Computed values

With HSE06, we obtain for the (100) surface of MgZn4S4Se [Imm2] (5.8 Å film) an avg. NN distance rNN of 2.324 Å, a z_max − z_min of the slab's atomic positions of 4.307 Å and a minimum interatomic distance of 2.275 Å.